product complex of the gas-phase abstraction TaH3Cp2 + F → TaH2Cp2 + HF, doublet | ωB97M-V//ωB97X-D3(BJ) (remark: not checked against measurements; strong spin-orbit coupling is left out) | 298 K enthalpy referenced to the isolated reactants -340.0 kJ/mol
pristine (111) facet of Ag, ordered monolayer of the carboxylic acid C3H6O2 (R-COOH → RCOO* + ½ H2, R = ethyl), 3.97 molecules per nm², 2 per cell | rev-vdW-DF2 (remark: not checked against measurements) | monolayer formation energy per molecule from the uncoated substrate and the vapor (negative values favorable) -0.39 eV | area-normalized reaction energy with respect to the uncoated substrate and the vapor (negative values favorable) -1.5 eV/nm² | surface work function prior to functionalisation 4.79 eV
alpha-alumina, Y-vacancy pair (YAl–VO), charge 0, atom: Y with 9 O at 2.08 to 3.04 Å, part of the defect | HSE06 ΔSCF on r2SCAN geometries (remark: such values missed their lab check, which had only other elements) | Y 3d core-level shift with respect to Y_Al in the 0 charge state -0.22 eV
the aqueous cleavage of the Si-O bond of Si(OH)F2-OSiH3 (a cluster model of SiO2) by H3PO4 with H3O⁺, 3 further explicit waters, etchant at 1 mol/L, its parts already together, associative path | PBE0-D3(BJ)/SMD//B3LYP-D4 (remark: this method missed its lab check) | ΔG of the reactant complex vs. separated reactants (25 °C) 23.6 kJ/mol | Gibbs free energy of the first transition state (Si-O bond formation) relative to the separated reactants at 25 °C 46.5 kJ/mol | Gibbs energy change from the separated reactants to the first intermediate (adduct) at 25 °C 36.1 kJ/mol | G(TS2) − G(separated reactants) for H transfer at 25 °C 60.9 kJ/mol | free energy of intermediate 2 (an adduct) with respect to the isolated reactants at 25 °C 59.1 kJ/mol | TS3 free energy vs. free reactants (Si-O bond rupture, 25 °C) 63.5 kJ/mol
hydroxylated m-HfO2(-111) termination (per nm²: 2.3 terminal OH, 2.3 μ-OH, 2.3 H2O), surface Hf atom (bonded to 6 O, and to Cl of the adsorbate; 1.9 Å below the adsorbate-free surface's top heavy atom; one of 2 alike) beside reacted Si2Cl6 (split into Cl4Si2 (on O) and 2 × Cl (on Hf)), coverage 0.76 per nm² | HSE06 ΔSCF on r2SCAN+rVV10 geometries (remark: its lab check passed, but had no case like this; other products may be lower; less sure for a transition metal in a compound) | Hf 4f7/2 BE shift from the substrate signal 0.09 eV
gas-phase dissociative ionization e⁻ + CrCp(OH) → Cr(OH)⁺ + Cp + 2 e⁻ | r2SCAN-D4//ωB97X-D3(BJ) (remark: not checked against measurements) | Eth (thermochemical, 0 K) 10.95 eV
2×1-reconstructed Ge(001), otherwise H-terminated, reaction SbH3(g) → SbH2* + H* (dissociative adsorption; SbH2 goes to the Sn atom and H to the Ge atom) at the two atoms of one dimer (bare Ge and bare Sn), 2.56 nm² cell | rev-vdW-DF2//r2SCAN+rVV10 (remark: not checked against measurements) | pre-reaction adsorption energy, negative when bound -0.64 eV | reaction energy ΔE, separated reactants → product, at the most favorable site found -1.52 eV
Mn2 cluster on H-terminated Si(111) (one H per top Si atom), lowest form found, including any reaction with the surface | r2SCAN+rVV10 (remark: this method missed its lab check; it reacts with the surface, and a lower structure may well be missing; its magnetic state differs between methods) | per-atom atomisation energy of the adsorbed cluster into gas-phase atoms, leaving the clean slab 1.71 eV
Zn2SnO4 (P4122) with Ce on 6.25% of the Sn sites (7.7×10²⁰ cm⁻³), periodic array of neutral dopants, at the undoped r2SCAN lattice, no spin-orbit coupling | LAK on r2SCAN geometries (remark: not checked against measurements) | free-carrier-to-dopant ratio n_free/N_dop (carriers in host bands) 0.00
β-Ga2O3 (C2/m) with Ti on 1.67% of the Ga sites (6.3×10²⁰ cm⁻³), periodic array of neutral dopants, site beside 6 O, at the undoped r2SCAN lattice, no spin-orbit coupling | LAK on r2SCAN geometries (remark: the same calculation in HSE06 missed its lab check; dopant states pin the Fermi level, so the carrier count is an estimate) | Moss–Burstein shift from rigid-band filling of the pure host to the same electron concentration 0.166 eV | optical mass for the same number of electrons added to the frozen bands of the undoped host 0.291 mₑ | unscreened intraband plasma energy ħω_p of the dopant-free host with the Fermi level rigidly shifted to the same electron density 0.459 eV
α-cristobalite SiO2(101) with 4.9 single silanols per nm², band of the symmetric Si-C stretch of CH3 bonded to Si (mixed with the symmetric Si-O stretch of O bonded to two Si; one mode per cell) at the reacting site before the step O-SiMe3* + MgCp2 → O-Mg(C5H5)* + Si(C5H5)Me3 (earlier: SiMe3(NMe2) binds at O-H and loses NMe2 as HNMe2), 1.6 nm² cell | DFT-PBEsol (remark: not checked against measurements; less sure, as it couples to atoms that were held; rough, from few k-points) | sum of the two in-plane components of the infrared intensity per cell 1.1 km/mol
TiC (space group Fm-3m), (210) surface, 15.5 Å slab, with a stepped cut in a cell of 4.33 × 9.68 Å, on one of the slab's two faces, for the Ti atom 0.08 Å below the outermost atom | DFT (r2SCAN) (remark: may depend on the slab's thickness) | Bader charge 1.67 e | shortest Ti-C interatomic distance 1.964 Å
vapor-phase conversion of WF6 and GeH3 into WF5 and GeH3F by an abstraction mechanism | ωB97X-D3(BJ) | Hirshfeld charge q(W) in the first product 0.94 e | Ge-F distance (new bond, second product) 1.75 Å | Mayer bond order of the new Ge-F bond in the second product 0.92 | partial atomic charge of germanium in the second product (Hirshfeld method) 0.41 e
regular Si-Si bond with 2 added H atoms near the SiO2/Si0.75Ge0.25(001) interface, Si0.75Ge0.25 strained to Si, 1.6 Å into the Si0.75Ge0.25 from interface 1 | HISS (remark: one site in one model; the defect moves or rebonds away from this site; its depth differs with its charge; not checked against measurements) | energy released on binding 2 free H atoms at constant charge +1 4.93 eV
HfZrO4 (space group Pc), F on O's site next to N on O's site, polar orthorhombic phase, Hf and Zr in alternate (001) planes, charge -1, spin 1/2, on the O site with 1 Hf and 2 Zr at a mean 2.11 Å and the O site with 2 Hf and 2 Zr at a mean 2.19 Å, about C1 symmetry, nucleus: Hf with 7 O at 2.06 to 2.23 Å, 3.38 Å from the atom with the most spin | hybrid DFT (HSE06) | net spin within the atom's Voronoi cell 0.019 electrons | s contribution to the site's PAW-sphere spin magnetisation 0.001 electrons | d-projected spin magnetization within the atom's PAW sphere 0.018 electrons
cubic yttrium oxide (space group Ia-3, #206), N-H pair (N_O–H_i), charge +1, spin 1/2, about C1 symmetry, nucleus: N with 1 H at 1.04 Å and 4 Y at 2.40 to 2.60 Å, part of the defect and with the most spin | hybrid DFT (HSE06) (remark: this charge is never the stable one) | ¹⁴N principal hyperfine coupling constant (smallest in magnitude) -15.5 MHz | ¹⁴N principal hyperfine coupling constant (middle by magnitude) -16.9 MHz | principal ¹⁴N hyperfine coupling constant of largest magnitude 93.4 MHz | core-polarization contribution to the ¹⁴N isotropic hyperfine coupling constant -36.4 MHz
CCHCHC_ad → 2 CHC_ad on Al/Ru-terminated RuAl(110) | harmonic transition-state theory on r2SCAN+rVV10//rev-vdW-DF2 (remark: the same calculation in rev-vdW-DF2 missed its lab check on barriers; the slab's lower magnetic state isn't used) | log10 k_fwd (s⁻¹) at 200 °C 2.2 | log10 k_fwd (s⁻¹) at 300 °C 4.2 | log10 k_fwd (s⁻¹) at 400 °C 5.6 | log10 of the reverse rate coefficient in s⁻¹ per surface site at 300 °C, for unit coverages of the reacting species 5.3
Ir(MeCp)(chd) adsorbed on Ir(100), chd: 1,3-cyclohexadiene | rev-vdW-DF2 (remark: this method missed its lab check on binding energies; an adsorbate's ring lies on the surface, and has nearly left its metal) | harmonic Gibbs free energy of adsorption at 10 Pa and 200 °C -3.08 eV | harmonic Gibbs free energy of adsorption at 10 Pa and 300 °C -2.76 eV | harmonic Gibbs free energy of adsorption at 10 Pa and 400 °C -2.44 eV
amorphous Al2O3 on amorphous SiO2, O atom (bonded to 1 Si at 1.61 Å and 1 Al at 1.75 Å with an angle of 118°; 2.4 Å from the defect's centre; 0.4 Å into the amorphous SiO2 from the interface) at an O vacancy with added H (charge -1; 1.4 Å into the amorphous Al2O3 from the interface) in a stack | HSE06 ΔSCF (remark: atoms' shifts narrowly missed their lab check; one small model of the interface; includes a wider rearrangement of the stack) | O 1s core-level shift (CLS) referenced to the same atom in the defect-free cell -0.52 eV
nickel disilicide (space group Fm-3m, #225), vacancy-mediated Co diffusion, starting from Co on Si's site and a vacancy of Si, whose lowest pair has Co moved to Ni's site | DFT (r2SCAN) (remark: this method missed its lab check; an upper bound) | Ea for diffusion at constant cv 1.47 eV
IGZO (space group P2/m, #10), W-vacancy pair (WIn–VIn), Ga and Zn ordered in rows, charge -1, spin 1/2, on the In site with 6 O at a mean 2.19 Å and the In site with 6 O at a mean 2.19 Å, about C1 symmetry, nucleus: O with 1 W at 1.92 Å, 1 Ga at 1.96 Å and 1 In at 2.23 Å, 1.92 Å from the atom with the most spin | r2SCAN on HSE06 geometries (remark: sensitive to the k-mesh) | ¹⁷O nuclear quadrupole coupling e²Qq/h 2.69 MHz | net spin within the atom's Voronoi cell 0.052 electrons
bare TiN(100), C atom (in C2H6N; bonded to 3 H and N; one of 2 alike) of the adsorbed product of the step W(NtBu)2(NMe2)2 → W(NtBu)2(NMe2)* + NMe2*, coverage 0.86 per nm² | RPBE ΔSCF on r2SCAN+rVV10 geometries (remark: not checked against measurements; the product may have lower forms; the hole is probably overscreened in this small cell) | core-level C 1s binding-energy shift (relative to C bonded to 3 H and N in gaseous W(NtBu)2(NMe2)2, after adding the adsorbate-free surface's work function) -2.32 eV
O vacancy near the interface in ZrO2/SiO2/Si(001), 0.4 Å into the amorphous SiO2 from interface 3, the second interface of SiO2 with ZrO2, at a site bonded to 1 Si + 2 Zr | TASK (remark: one site in one model; shallow levels aren't counted) | charge state stable for all Fermi levels in the Si band gap 0.00 e
O-deficient site (V_O) with added H close to the a-La2O3/a-SiO2 interface, 1.6 Å into the amorphous SiO2 from interface 1 | hybrid DFT (HSE06) (remark: one site in one model; the defect moves or rebonds away from this site; the passivant doesn't stay bonded at the defect; an unsure charge correction; its depth differs with its charge; not checked against measurements) | Eb(H) referenced to H interstitial 3.5 Å inside a-SiO2, bound > 0, EF = EV of a-La2O3 0.88 eV
reaction Al(N(CH3)2)2(Me-amd)* → Al(N(CH3)2)(Me-amd)* + N(CH3)2* on Al/Cu-terminated η2-CuAl(001) (axes b < c < a), Me-amd: N,N'-dimethylacetamidinate | r2SCAN+rVV10//rev-vdW-DF2 (remark: the same calculation in rev-vdW-DF2 missed its lab check; the barrier may be too low, as DFT didn't follow the whole path) | forward barrier Ea,fwd, referenced to the adsorbed reactant 1.00 eV | apparent activation energy relative to the gas-phase reactant -2.36 eV
an O vacancy in a stack of monoclinic HfO2(010) between TiN(001) electrodes with 7.5 more O per nm², 4.5 Å from the electrode's outer plane at interface 2, in the monoclinic HfO2, at a site bonded to 4 Hf, 9.4×10¹³ per cm² | hybrid DFT (HSE06) (remark: one site in one model; includes a wider rearrangement of the stack; not checked against measurements) | E_form (EF = electrode Fermi level, μ referenced to molecular O2) 4.87 eV | scavenging energy of this site's O into the electrode onto an inner N site, the displaced N moving towards or into the interface (negative if favorable) 4.30 eV | scavenging energy for moving this site's O into an existing N vacancy in the electrode (negative = favourable) 0.13 eV | O transfer energy from this site to the nearer interface (negative = favourable) 2.60 eV
Cl-terminated Si(110), neutral N atom on Si's site, 1.25 nm² cell | RPBE//r2SCAN+rVV10 (remark: r2SCAN+rVV10 missed its lab check; includes a rearrangement of the surface; includes the strain of a crowded layer; other bonds change too; the dopant has lost some of that site's bonds) | ΔE_seg from layer 6 to the surface layer, negative when the atom prefers the surface layer -0.66 eV
β-phase ZrF4(100), ligand transfer F* + Al(CH3)3 → CH3* + AlF(CH3)2, which hands CH3 to a top Zr atom (originally bonded to 6 F; already with 1 CH3 in place of as many F), 1.54 nm² cell | RPBE//r2SCAN+rVV10 (remark: r2SCAN+rVV10 missed its lab check on barriers; a lower path may exist; a more strongly bound state lies off this path; the product has a lower form) | overall barrier including desorption (largest rise from any state to a later one) 0.91 eV
the reaction SiH2Cl2* → SiHCl2* + H* on Si-terminated Mo3Si(110) precovered with 7.4 Br per nm², 1.35 nm² cell | harmonic transition-state theory on rev-vdW-DF2 (remark: this method missed its lab check on clean surfaces' barriers; an adsorbed state may be short-lived; the saddle has no imaginary mode on a rigid slab; the layer rearranges into a higher form than its reference, and a lower one may exist) | log10 of the reverse rate coefficient in s⁻¹ per surface site at 300 °C, for unit coverages of the reacting species 11.4
an O vacancy near the interface of Al2O3 on GaN(0001), 2.9 Å into the amorphous Al2O3 from interface 2, the N face, (000-1), of GaN against Al2O3, total charge +1, reaction: H in the O vacancy → the vacancy + H on a nearby anion | DFT (r2SCAN) (remark: one path at one site in one model; not checked against measurements) | forward reaction barrier 2.37 eV
hydrogen-passivated Si0.5Ge0.5(100)-2×1 surface with a single H bonded to every dimer atom, etch step (*Ge)2(*GeH)SiF + HF(g) + H2O(g) → (*Ge)(*GeH)SiF2 + *GeH + H2O(g) (HF breaking the Si-Ge back bond, with H2O as the proton's relay), at the Si that starts bonded to F at 1.61, Ge at 2.38, Ge at 2.39 and Ge at 2.45 Å, whose 2.39 Å bond breaks, 1.22 nm² cell | RPBE//r2SCAN+rVV10 (remark: r2SCAN+rVV10 missed its lab check on barriers; a higher saddle may lie on the way; one random arrangement of the alloy; the saddle covers only a later part of the step; the saddle covers only part of the step) | backward barrier from the surface-bound products 1.25 eV
dissociation of adsorbed Si2H6 into 2 adsorbed SiH3 on Mo(110) at a Br precoverage of 3.6 nm⁻², 1.12 nm² cell | harmonic transition-state theory on RPBE//rev-vdW-DF2 (remark: an adsorbate has partly split; it may split as it lands; the barrier may be far too high, as the path may not begin at the reactant's lowest pose; only an estimate, as no saddle converged) | log10 k_fwd (s⁻¹) at 200 °C 8.2 | log10 k_fwd (s⁻¹) at 300 °C 9.0 | log10 k_fwd (s⁻¹) at 400 °C 9.6